| Compound | System | Theory | Remark | Result |
|---|---|---|---|---|
| amorphous Al2O3 with 7.2 OH per nm² | reaction O-H* + acetone → O-(acetone·H)*, 1.11 nm² cell | ωB97M-V//r²SCAN+rVV10 | r2SCAN+rVV10 missed its lab check on barriers; one patch of a glass that a learned potential made; the slab has a lower form | energy of the transition state with respect to the separated reactants 0.23 eV |
| clean (001) surface of C54-TiSi2 | reaction Mo(MeCp)(CO)2(NO) → O* + C8H7MoNO2* (Mo(MeCp)(CO)2(NO) = dicarbonyl(methylcyclopentadienyl)(nitrosyl)molybdenum), 1.57 nm² supercell | r²SCAN+rVV10 | this method missed its lab check on barriers; other bonds change too; the slab has a lower form | energy of the transition state with respect to the separated reactants -4.44 eV |
| clean (100) surface of TiN | reaction [C6H13S]* + MoO2Cl2 → Cl* + [C6H13S]MoO2Cl at a full inhibitor layer of hexanethiol (bound by HexSH → C6H13S* + ½ H2; 5.6 per nm²), less one molecule per cell,, 1.78 nm² supercell | optB88-vdW//r²SCAN+rVV10 | not checked against measurements; a lower path may exist; from a constrained structure, not a true saddle; its electronic state is in doubt; the top may be a constrained point on the way into the layer | energy of the transition state with respect to the separated reactants -0.35 eV |
| clean monoclinic HfO2(-111) | reaction Hf(NEtMe)4 → Hf(NEtMe)3* + NEtMe* (dissociative adsorption), 1.31 nm² surface cell | r²SCAN+rVV10 | this method missed its lab check on barriers; a higher saddle may lie on the way; a lower path may exist; crowded by its periodic images; the saddle covers only a later part of the step | ETS − E(separated reactants) -2.93 eV; energy barrier of the reverse step 0.57 eV |